compound, symmetry, system, theory, remark, work function [eV]
Al4Ti2Hf, I4/mmm, "(101) face, film 8.3 angstroms in thickness", r2SCAN+SOC, -, 4.44
Ti4Zr, I4/m, "(100) face, film 13.1 angstroms in thickness", r2SCAN meta-GGA, -, 3.58
PdSrP, P213, "(001) face, film 9.5 angstroms in thickness", r2SCAN+SOC, -, 3.52
ZnLaAsN, P63mc, "(11-20) face, film 4.0 angstroms in thickness", r2SCAN meta-GGA, -, 4.07
Co2TiSe3, P21/m, "sheet, 1 layer thick", r2SCAN+rVV10, -, 5.04
Ni2PtRu, P4/mmm, "(110) face, film 9.3 angstroms in thickness", HSE06 hybrid DFT, -, 4.93
InAg5Sr, I-4m2, "(100) face, film 7.2 angstroms in thickness", BEEF-vdW, -, 4.12
Ni3W, P63/mmc, "(0001) face, film 8.4 angstroms in thickness", r2SCAN meta-GGA, -, 5.20
NbZr3Hf, P-1, "(010) face, film 14.0 angstroms in thickness", r2SCAN meta-GGA, -, 3.75
La2RhSe, R-3m, "(11-20) surface, 8.2 Å film", HSEsol+SOC, -, 2.98
ZnPtSr2, P21/m, "(100) face, film 5.8 angstroms in thickness", HISS, -, 2.98
Sr6Sb3O2, -, "(101) film, film thickness ~15 Å, plane indexed on the ordered lattice, S replacing the outermost O atoms", HSE06 hybrid DFT, -, 3.63
YMg2As2, P-3m1, "(11-20) face, film 10.7 angstroms in thickness", r2SCAN+D3(BJ)+SOC, -, 3.35
La2Cu2O5, C2/m, "(100) surface, 6.1 Å film", r2SCAN meta-GGA, doubtful, 4.38
PtNi3, I4/mmm, "(100) surface, 9.0 Å film", HSE06 hybrid DFT, "doubtful: the cells may be in different spin or electronic states, so their differences needn't come from the stated change", 4.47
Pd3Au4Cu, C2/m, "(010) surface, 10.0 Å film", r2SCAN+SOC, -, 5.19